Relaxed structures from a DFT study of cyclo[CH2CH2CH2CH2CH2] adsorbed on Mo/Si-terminated tetragonal MoSi2(110)

They can include metastable forms and reference structures, such as a clean host or a free molecule. Learned potentials proposed many of the starting structures, and made any amorphous part.

A slab (C5H10Mo28Si56), relaxed in rev-vdW-DF2 with the first 42 atoms held:
99
Lattice="12.0174 0 0 -6.0044 10.4182 0 0 0 25" pbc="T T F"
Si 10.746 0.245 6
Mo 8.155 0.744 6
Si 5.564 1.243 6
Si 3.021 1.733 6
Mo 0.43 2.232 6
Si 9.857 2.732 6
Si 7.314 3.222 6
Mo 4.723 3.721 6
Si 2.132 4.22 6
Si -0.411 4.71 6
Mo -3.002 5.209 6
Si 6.424 5.708 6
Si 3.881 6.198 6
Mo 1.29 6.697 6
Si -1.301 7.197 6
Si -3.844 7.686 6
Mo 5.583 8.186 6
Si 2.992 8.685 6
Si 0.449 9.175 6
Mo -2.142 9.674 6
Si -4.733 10.173 6
Mo 0 0 8.274
Si 9.426 0.499 8.274
Si 6.884 0.989 8.274
Mo 4.293 1.488 8.274
Si 1.702 1.988 8.274
Si -0.841 2.477 8.274
Mo 8.585 2.977 8.274
Si 5.994 3.476 8.274
Si 3.451 3.966 8.274
Mo 0.86 4.465 8.274
Si -1.731 4.964 8.274
Si 7.744 5.454 8.274
Mo 5.153 5.953 8.274
Si 2.562 6.452 8.274
Si 0.019 6.942 8.274
Mo -2.572 7.441 8.274
Si 6.854 7.941 8.274
Si 4.312 8.431 8.274
Mo 1.721 8.93 8.274
Si -0.871 9.429 8.274
Si -3.413 9.919 8.274
Mo 8.157 0.744 10.517
Mo 0.43 2.232 10.519
Mo 4.721 3.714 10.525
Mo -3.002 5.209 10.517
Mo 1.29 6.697 10.518
Mo 5.583 8.187 10.517
Mo -2.141 9.68 10.521
Si 10.746 0.245 10.571
Si 5.567 1.243 10.566
Si 3.017 1.734 10.568
Si 9.858 2.732 10.57
Si 7.315 3.223 10.57
Si 2.131 4.22 10.571
Si -0.411 4.71 10.57
Si 6.424 5.709 10.569
Si 3.882 6.198 10.569
Si -1.301 7.195 10.568
Si -3.844 7.686 10.568
Si 2.993 8.684 10.571
Si 0.452 9.174 10.565
Si -4.734 10.173 10.569
Mo 4.297 1.483 12.735
Mo 8.586 2.98 12.723
Mo 0.86 4.466 12.724
Mo 5.153 5.953 12.722
Mo -2.572 7.445 12.72
Mo 1.719 8.931 12.723
Mo -6.004 10.416 12.723
Si 9.403 0.502 12.831
Si 6.917 0.99 12.813
Si 1.673 1.989 12.829
Si -0.817 2.474 12.829
Si 5.974 3.488 12.826
Si 3.476 3.973 12.828
Si -1.755 4.968 12.825
Si 7.769 5.454 12.829
Si 2.537 6.454 12.828
Si 0.043 6.94 12.832
Si 6.83 7.941 12.829
Si 4.337 8.429 12.828
Si -0.892 9.415 12.802
Si -3.396 9.906 12.82
H 4.472 1.154 14.787
H 0.565 9.917 15.627
C 4.369 1.411 15.886
H 6.525 1.89 15.907
H -1.459 8.809 15.855
H 3.88 2.391 15.965
H -3.276 10.359 15.965
C 3.617 0.251 16.538
C 5.772 1.333 16.487
C 0.054 10.238 16.554
C -1.333 9.545 16.667
H 0.725 9.98 17.386
H 3.265 0.573 17.533
H 5.748 1.77 17.5
H -1.444 8.996 17.612

A slab (C5H10Mo28Si56), relaxed in rev-vdW-DF2 with the first 42 atoms held:
99
Lattice="12.0174 0 0 -6.0044 10.4182 0 0 0 25" pbc="T T F"
Si 10.746 0.245 6
Mo 8.155 0.744 6
Si 5.564 1.243 6
Si 3.021 1.733 6
Mo 0.43 2.232 6
Si 9.857 2.732 6
Si 7.314 3.222 6
Mo 4.723 3.721 6
Si 2.132 4.22 6
Si -0.411 4.71 6
Mo -3.002 5.209 6
Si 6.424 5.708 6
Si 3.881 6.198 6
Mo 1.29 6.697 6
Si -1.301 7.197 6
Si -3.844 7.686 6
Mo 5.583 8.186 6
Si 2.992 8.685 6
Si 0.449 9.175 6
Mo -2.142 9.674 6
Si -4.733 10.173 6
Mo 0 0 8.274
Si 9.426 0.499 8.274
Si 6.884 0.989 8.274
Mo 4.293 1.488 8.274
Si 1.702 1.988 8.274
Si -0.841 2.477 8.274
Mo 8.585 2.977 8.274
Si 5.994 3.476 8.274
Si 3.451 3.966 8.274
Mo 0.86 4.465 8.274
Si -1.731 4.964 8.274
Si 7.744 5.454 8.274
Mo 5.153 5.953 8.274
Si 2.562 6.452 8.274
Si 0.019 6.942 8.274
Mo -2.572 7.441 8.274
Si 6.854 7.941 8.274
Si 4.312 8.431 8.274
Mo 1.721 8.93 8.274
Si -0.871 9.429 8.274
Si -3.413 9.919 8.274
Mo 8.154 0.744 10.52
Mo 0.428 2.226 10.521
Mo 4.722 3.72 10.518
Mo -3.002 5.209 10.517
Mo 1.291 6.698 10.517
Mo 5.585 8.193 10.525
Mo -2.14 9.674 10.517
Si 10.742 0.246 10.568
Si 5.565 1.244 10.571
Si 3.023 1.733 10.566
Si 9.855 2.732 10.57
Si 7.313 3.222 10.57
Si 2.132 4.221 10.569
Si -0.411 4.71 10.568
Si 6.424 5.708 10.569
Si 3.882 6.198 10.569
Si -1.3 7.195 10.569
Si -3.843 7.685 10.57
Si 2.991 8.684 10.571
Si 0.449 9.174 10.571
Si -4.73 10.172 10.566
Mo 0.005 0.003 12.735
Mo 4.29 1.488 12.723
Mo 8.584 2.979 12.723
Mo 0.86 4.462 12.72
Mo 5.153 5.955 12.722
Mo -2.571 7.438 12.723
Mo 1.721 8.926 12.724
Si 9.398 0.502 12.829
Si 6.909 0.985 12.832
Si 1.685 2.002 12.804
Si -0.819 2.488 12.822
Si 5.968 3.478 12.828
Si 3.477 3.967 12.833
Si -1.755 4.964 12.827
Si 7.768 5.453 12.827
Si 2.536 6.451 12.828
Si 0.044 6.941 12.826
Si 6.831 7.931 12.826
Si 4.333 8.42 12.825
Si -0.894 9.431 12.831
Si -3.382 9.912 12.814
H 0.267 0.234 14.791
H 2.84 0.958 15.668
C 0.068 0.017 15.886
H 1.367 2.735 15.871
H -4.119 9.179 15.902
H 5.258 9.712 15.95
H -0.903 1.993 15.991
C -4.611 9.971 16.49
C 2.229 0.845 16.582
C -0.195 1.366 16.555
C 1.205 2.01 16.686
H 2.931 0.823 17.427
H -0.638 1.186 17.549
H -4.806 9.56 17.495
H 1.305 2.566 17.629

A slab (C5H10Mo28Si56), relaxed in rev-vdW-DF2 with the first 42 atoms held:
99
Lattice="12.0174 0 0 -6.0044 10.4182 0 0 0 25" pbc="T T F"
Si 10.746 0.245 6
Mo 8.155 0.744 6
Si 5.564 1.243 6
Si 3.021 1.733 6
Mo 0.43 2.232 6
Si 9.857 2.732 6
Si 7.314 3.222 6
Mo 4.723 3.721 6
Si 2.132 4.22 6
Si -0.411 4.71 6
Mo -3.002 5.209 6
Si 6.424 5.708 6
Si 3.881 6.198 6
Mo 1.29 6.697 6
Si -1.301 7.197 6
Si -3.844 7.686 6
Mo 5.583 8.186 6
Si 2.992 8.685 6
Si 0.449 9.175 6
Mo -2.142 9.674 6
Si -4.733 10.173 6
Mo 0 0 8.274
Si 9.426 0.499 8.274
Si 6.884 0.989 8.274
Mo 4.293 1.488 8.274
Si 1.702 1.988 8.274
Si -0.841 2.477 8.274
Mo 8.585 2.977 8.274
Si 5.994 3.476 8.274
Si 3.451 3.966 8.274
Mo 0.86 4.465 8.274
Si -1.731 4.964 8.274
Si 7.744 5.454 8.274
Mo 5.153 5.953 8.274
Si 2.562 6.452 8.274
Si 0.019 6.942 8.274
Mo -2.572 7.441 8.274
Si 6.854 7.941 8.274
Si 4.312 8.431 8.274
Mo 1.721 8.93 8.274
Si -0.871 9.429 8.274
Si -3.413 9.919 8.274
Mo 8.157 0.751 10.525
Mo 0.43 2.233 10.519
Mo 4.721 3.721 10.518
Mo 9.014 5.203 10.52
Mo 1.29 6.697 10.517
Mo 5.583 8.186 10.518
Mo -2.142 9.674 10.517
Si 10.746 0.245 10.571
Si 5.563 1.242 10.57
Si 3.02 1.732 10.57
Si 9.861 2.731 10.568
Si 7.311 3.222 10.567
Si 2.132 4.22 10.571
Si -0.41 4.71 10.569
Si 6.422 5.709 10.565
Si 3.88 6.199 10.571
Si -1.3 7.197 10.568
Si -3.844 7.688 10.568
Si 2.992 8.685 10.569
Si 0.449 9.174 10.569
Si -4.733 10.173 10.57
Mo 4.292 1.485 12.723
Mo 8.582 2.983 12.735
Mo 0.86 4.467 12.723
Mo 5.155 5.953 12.723
Mo -2.572 7.438 12.72
Mo 1.72 8.931 12.722
Mo -6.004 10.417 12.724
Si 9.402 0.492 12.828
Si 6.904 0.978 12.827
Si 1.677 1.99 12.829
Si -0.812 2.476 12.829
Si 5.961 3.475 12.816
Si 3.476 3.963 12.831
Si -1.747 4.977 12.818
Si 7.765 5.467 12.8
Si 2.536 6.454 12.828
Si 0.044 6.942 12.829
Si 6.83 7.943 12.832
Si 4.337 8.429 12.829
Si -0.896 9.429 12.829
Si -3.389 9.915 12.826
H 8.443 3.321 14.791
H 6.447 5.085 15.619
H -3.504 6.115 15.846
H 6.372 2.699 15.945
C 8.547 3.078 15.894
H -1.767 4.477 15.928
H 8.992 2.079 15.983
C 7.156 3.23 16.508
C 9.36 4.212 16.521
C 6.941 4.755 16.552
C 8.358 5.383 16.656
H 6.282 5.058 17.378
H 7.172 2.809 17.528
H 9.716 3.885 17.512
H 8.5 5.924 17.602

A slab (C5H10Mo28Si56), relaxed in rev-vdW-DF2 with the first 42 atoms held:
99
Lattice="12.0174 0 0 -6.0044 10.4182 0 0 0 25" pbc="T T F"
Si 10.746 0.245 6
Mo 8.155 0.744 6
Si 5.564 1.243 6
Si 3.021 1.733 6
Mo 0.43 2.232 6
Si 9.857 2.732 6
Si 7.314 3.222 6
Mo 4.723 3.721 6
Si 2.132 4.22 6
Si -0.411 4.71 6
Mo -3.002 5.209 6
Si 6.424 5.708 6
Si 3.881 6.198 6
Mo 1.29 6.697 6
Si -1.301 7.197 6
Si -3.844 7.686 6
Mo 5.583 8.186 6
Si 2.992 8.685 6
Si 0.449 9.175 6
Mo -2.142 9.674 6
Si -4.733 10.173 6
Mo 0 0 8.274
Si 9.426 0.499 8.274
Si 6.884 0.989 8.274
Mo 4.293 1.488 8.274
Si 1.702 1.988 8.274
Si -0.841 2.477 8.274
Mo 8.585 2.977 8.274
Si 5.994 3.476 8.274
Si 3.451 3.966 8.274
Mo 0.86 4.465 8.274
Si -1.731 4.964 8.274
Si 7.744 5.454 8.274
Mo 5.153 5.953 8.274
Si 2.562 6.452 8.274
Si 0.019 6.942 8.274
Mo -2.572 7.441 8.274
Si 6.854 7.941 8.274
Si 4.312 8.431 8.274
Mo 1.721 8.93 8.274
Si -0.871 9.429 8.274
Si -3.413 9.919 8.274
Mo 8.155 0.744 10.517
Mo 0.431 2.233 10.518
Mo 4.725 3.727 10.523
Mo -3.001 5.209 10.519
Mo 1.288 6.697 10.515
Mo 5.581 8.179 10.524
Mo -2.142 9.673 10.517
Si 10.746 0.245 10.569
Si 5.564 1.243 10.568
Si 3.021 1.732 10.569
Si 9.857 2.731 10.57
Si 7.315 3.221 10.571
Si 2.13 4.219 10.567
Si -0.412 4.709 10.571
Si 6.429 5.707 10.568
Si 3.879 6.198 10.565
Si -1.3 7.197 10.571
Si -3.843 7.687 10.571
Si 2.991 8.686 10.569
Si 0.448 9.175 10.569
Si -4.733 10.173 10.569
Mo 4.293 1.489 12.721
Mo 8.587 2.974 12.724
Mo 0.863 4.465 12.722
Mo 5.148 5.952 12.734
Mo -2.572 7.444 12.723
Mo 1.72 8.93 12.723
Mo -6.004 10.417 12.722
Si 9.402 0.5 12.828
Si 6.908 0.989 12.828
Si 1.676 1.986 12.831
Si -0.815 2.475 12.827
Si 5.971 3.468 12.825
Si 3.469 3.95 12.814
Si -1.754 4.968 12.83
Si 7.774 5.451 12.827
Si 2.532 6.456 12.805
Si 0.043 6.939 12.831
Si 6.833 7.95 12.826
Si 4.334 8.442 12.822
Si -0.896 9.43 12.826
Si -3.388 9.919 12.828
H 4.843 5.969 14.801
H 2.323 4.998 15.678
H 2.463 7.306 15.761
H 4.418 3.844 15.946
C 5.112 5.938 15.903
H 6.205 5.859 15.982
H 4.717 8.106 15.982
C 4.326 4.782 16.517
C 4.5 7.183 16.543
C 2.878 5.312 16.581
C 2.991 6.862 16.623
H 2.329 4.906 17.442
H 4.716 4.59 17.531
H 2.532 7.29 17.526
H 4.928 7.305 17.552

A slab (C5H10Mo28Si56), relaxed in rev-vdW-DF2 with the first 42 atoms held:
99
Lattice="12.0174 0 0 -6.0044 10.4182 0 0 0 25" pbc="T T F"
Si 10.746 0.245 6
Mo 8.155 0.744 6
Si 5.564 1.243 6
Si 3.021 1.733 6
Mo 0.43 2.232 6
Si 9.857 2.732 6
Si 7.314 3.222 6
Mo 4.723 3.721 6
Si 2.132 4.22 6
Si -0.411 4.71 6
Mo -3.002 5.209 6
Si 6.424 5.708 6
Si 3.881 6.198 6
Mo 1.29 6.697 6
Si -1.301 7.197 6
Si -3.844 7.686 6
Mo 5.583 8.186 6
Si 2.992 8.685 6
Si 0.449 9.175 6
Mo -2.142 9.674 6
Si -4.733 10.173 6
Mo 0 0 8.274
Si 9.426 0.499 8.274
Si 6.884 0.989 8.274
Mo 4.293 1.488 8.274
Si 1.702 1.988 8.274
Si -0.841 2.477 8.274
Mo 8.585 2.977 8.274
Si 5.994 3.476 8.274
Si 3.451 3.966 8.274
Mo 0.86 4.465 8.274
Si -1.731 4.964 8.274
Si 7.744 5.454 8.274
Mo 5.153 5.953 8.274
Si 2.562 6.452 8.274
Si 0.019 6.942 8.274
Mo -2.572 7.441 8.274
Si 6.854 7.941 8.274
Si 4.312 8.431 8.274
Mo 1.721 8.93 8.274
Si -0.871 9.429 8.274
Si -3.413 9.919 8.274
Mo 8.157 0.744 10.518
Mo 0.43 2.232 10.519
Mo 4.721 3.714 10.525
Mo -3.002 5.209 10.517
Mo 1.29 6.697 10.518
Mo 5.583 8.187 10.517
Mo -2.141 9.68 10.52
Si 10.746 0.245 10.571
Si 5.567 1.243 10.566
Si 3.017 1.734 10.568
Si 9.857 2.732 10.57
Si 7.315 3.223 10.57
Si 2.131 4.22 10.571
Si -0.411 4.71 10.57
Si 6.424 5.709 10.569
Si 3.882 6.198 10.569
Si -1.301 7.195 10.568
Si -3.844 7.686 10.568
Si 2.993 8.684 10.571
Si 0.452 9.174 10.565
Si -4.734 10.173 10.569
Mo 4.296 1.483 12.735
Mo 8.586 2.98 12.723
Mo 0.86 4.466 12.724
Mo 5.153 5.952 12.722
Mo -2.572 7.445 12.721
Mo 1.719 8.93 12.723
Mo -6.004 10.416 12.723
Si 9.402 0.502 12.831
Si 6.917 0.989 12.816
Si 1.673 1.989 12.829
Si -0.817 2.474 12.829
Si 5.974 3.487 12.826
Si 3.476 3.973 12.827
Si -1.755 4.968 12.826
Si 7.769 5.454 12.829
Si 2.537 6.454 12.828
Si 0.043 6.94 12.831
Si 6.829 7.941 12.829
Si 4.337 8.429 12.828
Si -0.892 9.416 12.801
Si -3.397 9.906 12.818
H 4.441 1.141 14.785
H 0.38 9.764 15.621
H 2.606 0.047 15.933
C 4.342 1.404 15.883
H 6.525 1.733 15.931
H -1.705 8.779 15.882
H 3.921 2.414 15.959
C 3.501 0.298 16.524
C 5.729 1.225 16.499
C -0.097 10.114 16.555
C -1.529 9.523 16.677
H 0.562 9.803 17.378
H 3.152 0.646 17.51
H 5.724 1.655 17.515
H -1.68 9.005 17.634
